First-principles data

| Formula | Symmetry | Theory | K_0 [GPa] |
|---|---|---|---|
| Y3C2 | P-3m1, No. 164 | r²SCAN | 57 |
| ordered AgTe0.5S0.5 | Cmc21, No. 36 | r2SCAN+rVV10 | 50 |
| KSnSb | P63mc, No. 186 | r²SCAN | 24 |
| β-ReO2 | - | r²SCAN | 293 |
| ordered Ta0.5Nb0.5O | R-3m, No. 166 | r²SCAN | 270 |
| TiMoSi4 | F222, No. 22 | r²SCAN | 176 |
| TlV3O8 | P21/m, No. 11 | r²SCAN | 32 |
| Li6BeO4 | Pmmn, No. 59 | r²SCAN | 89 |
| Ba2MnTaO6 | I4/mmm | r2SCAN+U | 147 |
| Ba4SrRh2Pd2Ge4H5F | Imm2, No. 44 | r²SCAN | 51 |
| Sc2CrC3 | P63/mmc, No. 194 | GGA-PBEsol | 183 |
| SrIrAs | P4/nmm, No. 129 | r2SCAN+rVV10 | 41 |